DFT results

orthorhombic CdGeAsP (space group I212121) by TPSSh (remark: doubtful: it includes the strain energy of another functional's geometry) → energy of mixing ΔE_mix (reference states: CdGeP2 and CdGeAs2, both in space group I-42d) 5.724 meV atom⁻¹